## AuAgF₄ (I4/mcm, No. 140)
GLLB-SC results
directionally averaged hole effective mass (harmonic mean): 2.350 m_e

## SnZrHfSe₆ (P3m1, No. 156)
GLLB-SC results
directionally averaged hole effective mass (harmonic mean): 0.532 m_e

## Al₃GaB₂N₆ (P3m1, No. 156)
PBE results
directionally averaged hole effective mass (harmonic mean): 0.698 m_e

## WBa₃O₆ (R3̄, No. 148), ε_biax = +1.6% in the (0001) plane, all other strains zero
PBEsol results
remark: doubtful
directionally averaged hole effective mass (harmonic mean): 4.266 m_e